DFT results

At the PET-MAD-S 1.6 (machine-learned potential) level, InMo3 intermetallic (#225) (remark: doubtful: the cell and its end members may not have kept one structure) shows an energy of mixing from Mo and In in the Im-3m structure of 332.1 meV/atom.